Computed values

r²SCAN+rVV10 predicts that GaAu2AgTe4 [I-42m] has a DOS(EF) (with SOC) of 0.54 per eV per atom.
r2SCAN gives Ga6IrBa2 [P-3m1] a DOS(EF) (with SOC) of 0.39 per eV per atom.
r2SCAN gives Co9WV2 [R3m] a DOS(EF) (with SOC) of 0.59 per eV per atom and a cohesion energy calculated with SO coupling of 4.86 eV atom⁻¹.
r2SCAN predicts that Pt3La2P [Fmmm] has a DOS(EF) (with SOC) of 0.28 per eV per atom and a cohesion energy calculated with SO coupling of 5.73 eV atom⁻¹.
r2SCAN gives Pd3Sb2Se2 [C2/m] a DOS(EF) (with SOC) of 0.29 per eV per atom.
r²SCAN+rVV10 gives Cr2MnNa3Te6 [C2/m] a DOS(EF) (with SOC) of 0.31 per eV per atom.
r2SCAN gives NiFe4Ta [F-43m] a DOS(EF) (with SOC) of 0.48 per eV per atom and a cohesion energy calculated with SO coupling of 5.06 eV atom⁻¹.
r2SCAN predicts that AuCuPt2Sc4 [R-3m] has a DOS(EF) (with SOC) of 0.58 per eV per atom.
r2SCAN gives Sn3ZrSc5 [P63/mcm] a DOS(EF) (with SOC) of 0.63 per eV per atom.
r2SCAN gives AuAgZrHf [P4mm] a DOS(EF) (with SOC) of 0.52 per eV per atom.
r2SCAN predicts that SnPd12Mg3 [P4/mmm] has a DOS(EF) (with SOC) of 0.78 per eV per atom.
r2SCAN predicts that Th2OsInPb [P21/m] has a DOS(EF) (with SOC) of 0.58 per eV per atom.
r2SCAN gives Zn4PtSr [P-6m2] a DOS(EF) (with SOC) of 0.51 per eV per atom.
r2SCAN gives FeHfSi2 [Immm] a DOS(EF) (with SOC) of 0.41 per eV per atom and a cohesion energy calculated with SO coupling of 5.56 eV atom⁻¹.
r2SCAN gives Ta3SiN [Cmcm] a DOS(EF) (with SOC) of 0.33 per eV per atom and a cohesion energy calculated with SO coupling of 7.24 eV atom⁻¹.
r2SCAN predicts that UPtCsO6 [Imma] has a DOS(EF) (with SOC) of 0.29 per eV per atom.
r2SCAN gives CaInSn2 [P4/mmm] a DOS(EF) (with SOC) of 0.44 per eV per atom.
r2SCAN predicts that Co5FrSe8 [C2/m] has a DOS(EF) (with SOC) of 0.12 per eV per atom.
r2SCAN predicts that ZnAu3Mg2Sc2 [P-4m2] has a DOS(EF) (with SOC) of 0.49 per eV per atom.
r2SCAN gives Au15Sr2Sb2 [R-3m] a DOS(EF) (with SOC) of 0.31 per eV per atom.
r2SCAN predicts that SrGa4Sn4 [P42/nmc] has a DOS(EF) (with SOC) of 0.32 per eV per atom.
r²SCAN+rVV10 predicts that Ca2BiSb2 [Immm] has a DOS(EF) (with SOC) of 0.41 per eV per atom.
r2SCAN predicts that Al2HfSc5 [Pbam] has a DOS(EF) (with SOC) of 0.80 per eV per atom and a cohesion energy calculated with SO coupling of 4.39 eV atom⁻¹.
r2SCAN gives Sn3InPt12 [P4/mmm] a DOS(EF) (with SOC) of 0.46 per eV per atom.
r2SCAN gives Al3Au2La [P6/mmm] a DOS(EF) (with SOC) of 0.28 per eV per atom.
r2SCAN predicts that Os3NiY2 [R-3m] has a DOS(EF) (with SOC) of 0.48 per eV per atom and a cohesion energy calculated with SO coupling of 6.39 eV atom⁻¹.
r2SCAN gives Ti3TaFe2 [P4/mmm] a DOS(EF) (with SOC) of 0.65 per eV per atom and a cohesion energy calculated with SO coupling of 5.23 eV atom⁻¹.
r2SCAN predicts that InCu2Hf2 [P4/mbm] has a DOS(EF) (with SOC) of 0.53 per eV per atom.
r2SCAN gives ordered Hf0.25Zr0.75P [Pm-3m] a DOS(EF) (with SOC) of 0.45 per eV per atom and a cohesion energy calculated with SO coupling of 6.01 eV atom⁻¹.
r2SCAN predicts that Au2Ag2Ca7 [Imm2] has a DOS(EF) (with SOC) of 0.67 per eV per atom.
r²SCAN+rVV10 predicts that ScYI4 [P2/m] has a DOS(EF) (with SOC) of 0.52 per eV per atom.
r2SCAN predicts that V3Ta2Si [R-3m] has a DOS(EF) (with SOC) of 0.85 per eV per atom and a cohesion energy calculated with SO coupling of 5.96 eV atom⁻¹.